Computed values

We ran GGA-PBE on B1 ZnO (+2% (111) biaxial strain, out-of-plane dimension fixed) and found that its calculated electronic band gap is 0.51 eV. In the lab, unstrained ZnO (phase not stated) shows a band gap of 3.2 eV (probably optical gap).

We ran GGA-PBE on tetragonal lanthanum ruthenium aluminum oxide (La2RuAlO6) [P4/mmm] (P = 9 GPa) and found that its electronic DOS in a window of about ±0.2 eV centered on the Fermi energy is 0.306 states/eV per atom, its spin polarization around the Fermi energy is -15.41 % and its maximum spin magnetic moment on a single atom is 0.382 μB.

We ran PW91 on monoclinic SnGe3Se2S2 [Pm] (+1.5% equibiaxial strain in (001)) and found that its calculated electronic band gap is 1.00 eV.

We ran PET-OMat-S (machine-learned potential) on monoclinic cadmium manganese telluride (CdMnTe2) [Cm] and found that its heat of formation is -0.28 eV/atom.

When rhombohedral potassium cadmium phosphide (K4CdP2) [R-3m] (+1.6% [11-20] uniaxial strain) is calculated with SevenNet-l3i5 (machine-learned potential), the E_strained − E_unstrained is 0.663 meV/atom and the uniaxial normal stress (compression negative) is 0.360 GPa.

We ran vdW-DF-C09 on rhombohedral MgCdGe2O4 [R3m] and found that its electron effective mass is 0.54 m₀.

When orthorhombic rubidium palladium cobalt fluoride (RbPdCoF5) [Imma] is calculated with PBE+U, the calculated E_CBM − E_VBM over the mesh k-points only (may exceed the true E_g, taken as 0 if below 0.1 eV) is 0.38 eV.

When RbFeCl3 [P63/mmc] (+1% biaxial strain in the (0001) plane) is calculated with r²SCAN, the total magnetic moment per atom is 0.80 Bohr magnetons per atom.

We ran PBE+D3(BJ) on ZrMoS4 [P-6m2] and found that its heat of formation is -1.15 eV/atom.

When NbSiC2 [P3m1] is calculated with GGA-PBEsol, the atomic volume is 12.1 Å3/atom.

When In3GaTe2Se2 [F222] is calculated with GGA-PBE, the atomic volume is 30.1 Å3/atom.

When orthorhombic tantalum tungsten carbide (TaWC2) [Pmm2] (+1% equibiaxial strain in (001)) is calculated with r²SCAN, the electronic DOS in a window of about ±0.2 eV centered on the Fermi energy is 0.607 states/eV per atom, the average Fermi velocity is 3.747 10⁵ m/s, the E_strained − E_unstrained is 4.949 meV/atom and the mean in-plane stress (negative in compression) is 7.253 GPa.